First-principles data

Within CCSD(T)//ωB97X-D3(BJ), the abstraction reaction HfI$_{4}$ + CH$_{3}$ → HfI$_{3}$ + CH$_{3}$I in the gas phase (remark: the same calculation in ωB97M-V missed its lab check on transition metals' reaction enthalpies; strong spin-orbit coupling is left out) is found to have an enthalpy change of the reaction at 298 K of 121.9 kJ/mol.
The C$_{Al}$–Si$_{Al}$ complex in alpha-aluminum(III) oxide (R-3c) (charge 0, C3 symmetry, local vibrational mode: the only one) was studied in r²SCAN (remark: its lab check passed, but had no case like this), where its harmonic vibrational wavenumber equals 978 1/cm and its harmonic vibrational wavenumber after ¹²C → ¹³C isotopic substitution of the defect's C equals 950 1/cm.